Calculated properties

Formula, Space group, System, Method, Result, experiment
V2ZrC2, Immm, -, DFT-r2SCAN, V/N 12.3 Å³/atom, -
W2SnS5Te, Cm, -, HSE06+D3, calculated smallest valence-to-conduction band gap at the same k-point 1.214 eV, -
ZnIr3W2, P4/mmm, -, MACE-MPA-0 (machine-learned potential), frequency of the lowest Γ-point optical mode (negative values denote imaginary frequencies) 67.38 cm⁻¹, -
Co2Rh3Al3, P4/mmm, -, SOGGA, net magnetization 0.43 Bohr magnetons per atom, -
Zr4C2NO, R-3m, -, DFT-r2SCAN, "near-Fermi-level density of states (DOS, window half-width ≈ 0.2 eV) 0.319 states/eV per atom", -
AlCoSc2, P4/mmm, -, DFT (LDA), net magnetization 0.00 Bohr magnetons per atom, -
BaSeP2O8, C2/m, (001) in-plane biaxial strain of -3%, DFT-PBEsol, strain energy 11.85 meV per atom; ⟨σ∥⟩ (tension positive) -4.565 GPa, -
Co2Cr, Cm, -, DFT-PBEsol, density 9.148 g/cm^3; mean NN distance 2.417 Å; a-axis lattice constant 8.971 Å; b-axis length 2.447 Å; lattice constant c 5.797 Å; lattice parameter β (conventional cell) 104.3 degrees, -
calcium pyrophosphate (Ca2P2O7), C2/m, -, r2SCAN+D3(BJ)-ATM, direction-averaged optical dielectric constant 2.638; isotropically averaged refractive index n(λ → ∞) 1.624, Ca2P2O7 (phase not stated): refractive index 1.585 (at 589 nm)
SnSrOSe2, P2_12_12_1, -, DFT-r2SCAN, conduction-band effective mass 0.31 m_0, -
ordered LaRhSi0.5Ge0.5N, Imma, -, DFT-r2SCAN, a-axis lattice constant 5.664 Å; b-axis length 5.678 Å; lattice constant c 16.79 Å; density 7.535 g/cm^3; mean NN distance 2.103 Å; shortest Si nearest-neighbour distance 1.766 Å, -
W4Mn5, P-3m1, -, PET-OMat-S (machine-learned potential), incompressibility 210 GPa, -
ordered Sn1.5SiGe0.5N4, Cm, pressurized to 5 GPa, GW (G₀W₀@r2SCAN), calculated Eg 2.50 eV, -
TiAgGa, P63/mmc, "+1.5% biaxial strain in the (0001) plane, other dimensions held", DFT-r2SCAN, "near-Fermi-level density of states (DOS, window half-width ≈ 0.2 eV) 0.876 states/eV per atom; ⟨σ∥⟩ (tension positive) 4.502 GPa", -
C2H12F6N6Ti, C2/m, at 2 GPa, HSE06+D3(BJ), V/N 8.8 Å³/atom, -
YbAu2, P6/mmm, -, HSE12s, "near-Fermi-level density of states (DOS, window half-width ≈ 0.2 eV) 0.238 states/eV per atom; Fermi-surface average of vF 11.29 10⁵ m/s", -